Simulation summary

- cubic rhodium aluminide [Pm-3m, No. 221], interstitial nitrogen (N_{i}), in equilibrium with NH3 and H2 at 1 bar each, compound phases excluded: RPBE on rescaled r2SCAN geometries (remark: not checked against measurements) log₁₀ ceq (dissolved N atoms per host atom, T = 100 °C) -46.5, log₁₀ ceq (dissolved N atoms per host atom, T = 400 °C) -25.0, log₁₀ ceq (dissolved N atoms per host atom, T = 800 °C) -14.8
- cubic iridium [Fm-3m, No. 225], bound vacancy–nitrogen pair, vacancies in thermal equilibrium, NH3 and H2 partial pressures of 1 bar each, neglecting compound formation: PBEsol on rescaled r2SCAN geometries (remark: not checked against measurements) log₁₀ ceq (dissolved N atoms per host atom, T = 100 °C) -59.9, log₁₀ ceq (dissolved N atoms per host atom, T = 400 °C) -32.2, log₁₀ ceq (dissolved N atoms per host atom, T = 800 °C) -19.2